r²SCAN+rVV10 run on Ga2Co2Fe2NbZr(112) surface (#115) finished: vacuum work function = 4.47 eV
r²SCAN run on Fe7Co3Al10 (P2/m), (212) surface finished: vacuum work function = 4.74 eV
r²SCAN run on MoCo (P21/m), (11-2) surface finished: vacuum work function = 4.52 eV
r²SCAN run on InCo2Zr2(210) surface (#127) finished: vacuum work function = 3.62 eV
r²SCAN run on CuMn3Po4(102) surface (#121), no spin finished: vacuum work function = 4.94 eV
r²SCAN run on Mn2Co2Al3 (I4/mmm), (105) surface finished: vacuum work function = 4.46 eV
r²SCAN run on Al4CuRh3(001) surface (#123) finished: vacuum work function = 4.75 eV
r²SCAN run on UTi (P6/mmm), (10-14) surface finished: vacuum work function = 3.70 eV